With r²SCAN on HSE06 geometries, we obtain for a substitutional Cl impurity at the O site next to a substitutional Y impurity at the Al site in α-aluminum oxide (charge 0, spin 1/2, about C1 symmetry, nucleus: Al with 6 O at 1.83 to 2.02 Å, 2.89 Å from the atom with the most spin) (remark: this charge is never the stable one; the isotropic part lacks core polarization) an a_iso(²⁷Al) of 30.2 MHz and a ²⁷Al anisotropic hyperfine constant b (A∥ = a + 2b) of 0.27 MHz. Calculations on a substitutional Hf impurity at the Al site next to a substitutional Ti impurity at the Al site in AlN (aluminum nitride) (charge -1, spin 3/2, about C1 symmetry, nucleus: Al with 4 N at 1.85 to 1.92 Å, 2.93 Å from the atom with the most spin) with PBEsol on HSE06 geometries (remark: the ground state is unsure; the isotropic part lacks core polarization) yield an a_iso(²⁷Al) of 5.71 MHz and a ²⁷Al anisotropic hyperfine constant b (A∥ = a + 2b) of 2.31 MHz.